First-principles data

oxygen interstitial (O_i) in a-InGaZnO<sub>4</sub> quenched at a rate of 270 K/ps, at a site where it rests at charge 0 as a peroxide ion, with O bonded to Ga at 2.10 Å, In at 2.19 Å, Ga at 2.28 Å, and O bonded to In at 2.22 Å, In at 2.24 Å by HSE06 (relaxed in HSE06) (remark: a learned potential made the glass; not checked against measurements, and a related check on crystals missed; the RPA puts such levels lower in energy; one site in one model; includes a lasting rearrangement of the glass) -> E<sub>c</sub> − ε(−2/0) 1.18 eV